## Ba2MgCu3As4 in #115, neutral vacant copper site (5-fold site), 30-atom cell, from the pure elements
r2SCAN+rVV10+SOC results
remark: doubtful: it includes the strain energy of another functional's geometry
defect formation energy: 0.62 eV

## h-WO3 in #193, neutral vacant tungsten site, 24-atom cell, O-rich
r2SCAN+rVV10 results
defect formation energy: 4.29 eV

## Pd5Au2Ag in Pbam, neutral Pd vacancy (site 3 of 3), 32-atom cell, from the pure elements
r2SCAN+SOC results
remark: doubtful: it includes the strain energy of another functional's geometry
defect formation energy: 1.17 eV

## Hf2WTiC4 in R3m, neutral Ti-on-W antisite, 32-atom cell, from the pure elements
PET-OMAD-S (machine-learned potential) results
defect formation energy: -2.04 eV

## V6Mo5Ir in Immm, neutral V vacancy (8-fold site), 24-atom cell, from the pure elements
r2SCAN+D3(BJ)+SOC results
remark: doubtful: it includes the strain energy of another functional's geometry
defect formation energy: 4.13 eV

## Sc4ZrO in #2, neutral vacant scandium site (14-fold site), 36-atom cell, from the pure elements
PBEsol results
defect formation energy: 2.24 eV

## Sc3Ru2In3 in P31m, neutral In-on-Sc antisite, 24-atom cell, from the pure elements
optPBE-vdW results
remark: doubtful: it includes the strain energy of another functional's geometry
defect formation energy: 1.45 eV

## CaBi2SnO6 in #146, neutral helium interstitial, 40-atom cell, from the pure elements
SevenNet-0 (machine-learned potential) results
defect formation energy: 0.23 eV

## TiMoCo6 in P4/mmm, neutral Ti vacancy, 32-atom cell, from the pure elements
PET-OMat-S (machine-learned potential) results
defect formation energy: 4.05 eV

## CaAu2 in #74, neutral vacant gold site, 24-atom cell, Ca-rich
r²SCAN results
defect formation energy: -0.10 eV

## zinc blende ZnPo, neutral vacant zinc site, 32-atom cell, Po-rich
r²SCAN results
defect formation energy: 0.98 eV

## Ga4BAs5 in R3m, neutral B vacancy, 40-atom cell, from the pure elements
SG4 results
remark: doubtful: it includes the strain energy of another functional's geometry
defect formation energy: 0.07 eV

## CsNaPtAs2 in C2/c, neutral Na vacancy, 30-atom cell, from the pure elements
HSE06 results
remark: doubtful: it includes the strain energy of another functional's geometry
defect formation energy: 1.62 eV

## BaCrNiAs2 in #119, neutral vacant arsenic site, 25-atom cell, from the pure elements
r²SCAN results
remark: doubtful
defect formation energy: 2.88 eV

## MgAu2Bi in #123, neutral antisite magnesium on the gold sublattice, 32-atom cell, from the pure elements
PBEsol results
defect formation energy: 0.10 eV

## Sc3InS in #221, neutral vacant scandium site, 40-atom cell, from the pure elements
r²SCAN results
remark: doubtful
defect formation energy: 0.93 eV